DFT results

Within r2SCAN on r2SCAN+rVV10 geometries, a C atom (bonded to H and 2 C, and to Ir of the surface; one of 2 alike) of intact adsorbed MgCp2 on bare Ir(111) (coverage 0.98 per nm²) (remark: partly dissociated, with a bond stretched by over 18%) is found to have a ground-state partial charge on C from Bader analysis of -0.18 e, a final-state partial charge on C from Bader analysis, including the charge of the core hole of -1.15 e and a gain in QTAIM electron population of the adsorbate due to the core hole (exaggerates the charge transfer) of 0.71. the gas-phase dissociative electron attachment e⁻ + GaCl(OMe) → GaCl + OCH3⁻ was studied in B2GP-PLYP-D3(BJ)//ωB97X-D3(BJ) (remark: not checked against measurements), where its thermodynamic threshold energy at 0 K equals 0.03 eV.